orthorhombic AgBaP$_3$O$_9$ (#19) by r2SCAN => 2p orbital population per O atom (occupied states) 5.0, occupied O 2p band centre relative to the VBM -4.27 eV
tetragonal Ag$_2$KSbS$_4$ (#121) by r2SCAN+rVV10 => 3p orbital population per K atom (occupied states) 6.0, occupied K 3p band centre relative to the VBM -13.65 eV, 4d orbital population per Ag atom (occupied states) 9.8, occupied Ag 4d band centre relative to the VBM -3.61 eV, 5s orbital population per Sb atom (occupied states) 1.4, occupied Sb 5s band centre relative to the VBM -11.61 eV
tetragonal SnCuSbO$_6$ (#102) by r2SCAN => 5s orbital population per Sb atom (occupied states) 0.7, occupied Sb 5s band centre relative to the VBM -8.34 eV, 5p orbital population per Sb atom (occupied states) 1.0, occupied Sb 5p band centre relative to the VBM -4.81 eV, 2p orbital population per O atom (occupied states) 5.0, occupied O 2p band centre relative to the VBM -2.74 eV
Hf3Ti2Sn3 (P63/mcm) by r2SCAN => 5p orbital population per Sn atom (occupied states) 3.1, centre of gravity of the occupied Sn 5p states with respect to the Fermi energy -3.15 eV
orthorhombic GaPd$_{14}$Te (#38) by r2SCAN => 4d orbital population per Pd atom (occupied states) 9.3, centre of gravity of the occupied Pd 4d states with respect to the Fermi energy -2.53 eV, 4s orbital population per Ga atom (occupied states) 1.2, centre of gravity of the occupied Ga 4s states with respect to the Fermi energy -7.09 eV, 4p orbital population per Ga atom (occupied states) 2.0, centre of gravity of the occupied Ga 4p states with respect to the Fermi energy -4.18 eV
triclinic C$_7$H$_7$LaN$_2$O$_8$ (#2) by r2SCAN+rVV10 => 5d orbital population per La atom (occupied states) 1.1, occupied La 5d band centre relative to the VBM -3.37 eV, 4f orbital population per La atom (occupied states) 0.2, occupied La 4f band centre relative to the VBM -2.13 eV, 2p orbital population per C atom (occupied states) 2.3, occupied C 2p band centre relative to the VBM -5.55 eV
tetragonal NaK$_2$HTe (#123) by r2SCAN+rVV10 => 3p orbital population per K atom (occupied states) 6.0, occupied K 3p band centre relative to the VBM -13.56 eV, 1s orbital population per H atom (occupied states) 1.6, occupied H 1s band centre relative to the VBM -1.74 eV, 5s orbital population per Te atom (occupied states) 1.8, occupied Te 5s band centre relative to the VBM -9.14 eV
half-Heusler TiFeTe by r2SCAN => 5p orbital population per Te atom (occupied states) 4.3, occupied Te 5p band centre relative to the VBM -4.79 eV
Tl4CaCdO8 (R3m) by r2SCAN => 6s orbital population per Tl atom (occupied states) 0.8, centre of gravity of the occupied Tl 6s states with respect to the Fermi energy -5.00 eV, 6p orbital population per Tl atom (occupied states) 0.7, centre of gravity of the occupied Tl 6p states with respect to the Fermi energy -2.66 eV, 4d orbital population per Cd atom (occupied states) 9.9, centre of gravity of the occupied Cd 4d states with respect to the Fermi energy -6.07 eV
Rb₂KIrH₆ (Fm3̄m, #225) by r2SCAN => 4p orbital population per Rb atom (occupied states) 6.0, occupied Rb 4p band centre relative to the VBM -10.37 eV, 3p orbital population per K atom (occupied states) 6.0, occupied K 3p band centre relative to the VBM -14.06 eV, 5d orbital population per Ir atom (occupied states) 8.1, occupied Ir 5d band centre relative to the VBM -0.94 eV
tetragonal Sn$_2$PtSrGe (#107) by r2SCAN => 4s orbital population per Ge atom (occupied states) 1.6, centre of gravity of the occupied Ge 4s states with respect to the Fermi energy -8.63 eV, 4p orbital population per Ge atom (occupied states) 3.0, centre of gravity of the occupied Ge 4p states with respect to the Fermi energy -3.19 eV
tetragonal NiZrAs$_2$ (#129) by r2SCAN => 4p orbital population per As atom (occupied states) 3.6, centre of gravity of the occupied As 4p states with respect to the Fermi energy -4.38 eV
monoclinic NH$_4$Ho(SO$_4$)$_2$·H$_2$O (#14) by r2SCAN => 2p orbital population per N atom (occupied states) 4.2, occupied N 2p band centre relative to the VBM -6.72 eV, 1s orbital population per H atom (occupied states) 0.4, occupied H 1s band centre relative to the VBM -6.91 eV, 5d orbital population per Ho atom (occupied states) 1.2, occupied Ho 5d band centre relative to the VBM -4.10 eV
tetragonal RuVTa$_2$ (#123) by r2SCAN => 5d orbital population per Ta atom (occupied states) 3.9, centre of gravity of the occupied Ta 5d states with respect to the Fermi energy -2.53 eV, 3d orbital population per V atom (occupied states) 4.0, centre of gravity of the occupied V 3d states with respect to the Fermi energy -1.36 eV, 4d orbital population per Ru atom (occupied states) 7.2, centre of gravity of the occupied Ru 4d states with respect to the Fermi energy -3.36 eV
tetragonal CoLaN (#131) by r2SCAN => 5d orbital population per La atom (occupied states) 1.9, centre of gravity of the occupied La 5d states with respect to the Fermi energy -2.73 eV, 4f orbital population per La atom (occupied states) 0.2, centre of gravity of the occupied La 4f states with respect to the Fermi energy -2.02 eV, 3d orbital population per Co atom (occupied states) 7.6, centre of gravity of the occupied Co 3d states with respect to the Fermi energy -2.22 eV
RbAgMnTe2 (Cmme) by r2SCAN+rVV10 => 5s orbital population per Te atom (occupied states) 1.8, occupied Te 5s band centre relative to the VBM -10.55 eV, 5p orbital population per Te atom (occupied states) 5.0, occupied Te 5p band centre relative to the VBM -1.95 eV
monoclinic SnHg$_2$S (#11) by r2SCAN+rVV10 => 5d orbital population per Hg atom (occupied states) 10, centre of gravity of the occupied Hg 5d states with respect to the Fermi energy -7.23 eV, 5s orbital population per Sn atom (occupied states) 1.8, centre of gravity of the occupied Sn 5s states with respect to the Fermi energy -6.30 eV, 5p orbital population per Sn atom (occupied states) 1.9, 3p orbital population per S atom (occupied states) 4.6
triclinic C$_{20}$H$_{13}$N$_3$OS (#2) by r2SCAN+rVV10 => 2p orbital population per C atom (occupied states) 2.7, occupied C 2p band centre relative to the VBM -5.24 eV, 1s orbital population per H atom (occupied states) 0.7, occupied H 1s band centre relative to the VBM -6.13 eV, 2p orbital population per O atom (occupied states) 4.2, occupied O 2p band centre relative to the VBM -4.99 eV
orthorhombic CuIrY (#74) by r2SCAN => 4d orbital population per Y atom (occupied states) 2.2, centre of gravity of the occupied Y 4d states with respect to the Fermi energy -2.86 eV, 5d orbital population per Ir atom (occupied states) 8.1, centre of gravity of the occupied Ir 5d states with respect to the Fermi energy -2.75 eV, 3d orbital population per Cu atom (occupied states) 9.7, centre of gravity of the occupied Cu 3d states with respect to the Fermi energy -3.26 eV
orthorhombic CuZr$_2$Sc (#71) by r2SCAN => 3d orbital population per Sc atom (occupied states) 1.8, centre of gravity of the occupied Sc 3d states with respect to the Fermi energy -1.51 eV, 4d orbital population per Zr atom (occupied states) 3.3, centre of gravity of the occupied Zr 4d states with respect to the Fermi energy -1.52 eV, 3d orbital population per Cu atom (occupied states) 9.7, centre of gravity of the occupied Cu 3d states with respect to the Fermi energy -3.34 eV
Y6FeBr10 (P-1) by r2SCAN+rVV10 => 4d orbital population per Y atom (occupied states) 1.9, occupied Y 4d band centre relative to the VBM -2.98 eV, 3d orbital population per Fe atom (occupied states) 7.0, occupied Fe 3d band centre relative to the VBM -1.36 eV, 4p orbital population per Br atom (occupied states) 5.4, occupied Br 4p band centre relative to the VBM -4.86 eV
RbRuOsO₆ (Imma, #74) by r2SCAN => 2p orbital population per O atom (occupied states) 4.8, centre of gravity of the occupied O 2p states with respect to the Fermi energy -4.14 eV
cubic Bi$_2$Y$_2$O$_7$ (#227) by r2SCAN => 4d orbital population per Y atom (occupied states) 1.1, centre of gravity of the occupied Y 4d states with respect to the Fermi energy -3.99 eV, 6s orbital population per Bi atom (occupied states) 1.4, centre of gravity of the occupied Bi 6s states with respect to the Fermi energy -9.26 eV, 6p orbital population per Bi atom (occupied states) 1.2, centre of gravity of the occupied Bi 6p states with respect to the Fermi energy -5.41 eV
monoclinic CrNaP$_2$S$_7$ (#5) by r2SCAN => 3d orbital population per Cr atom (occupied states) 4.7, occupied Cr 3d band centre relative to the VBM -1.77 eV, 3p orbital population per P atom (occupied states) 2.8, 3p orbital population per S atom (occupied states) 4.6, occupied S 3p band centre relative to the VBM -2.53 eV